Calculated properties

[band alignment (HSE06, as a correction to r2SCAN)] orthorhombic strontium metatantalate(010) surface [Pbcn], against: SiC (remark: about 0.4 eV less on a face of like energy): lowest carrier injection barrier from cubic-phase SiC calculated with HSE06 for the lowest-energy facet = 1.82 eV
[band alignment (HSE06, as a correction to r2SCAN)] monoclinic TaHfYO₆(001) surface [P2₁/c], against: SiC (remark: about 0.3 eV less on a face of like energy): lowest carrier injection barrier from cubic-phase SiC calculated with HSE06 for the lowest-energy facet = 1.81 eV
[band alignment (HSE06, as a correction to r2SCAN)] monoclinic aluminum tantalate(001) surface [C2/m]: lowest carrier injection barrier from cubic-phase SiC calculated with HSE06 for the lowest-energy facet = 1.72 eV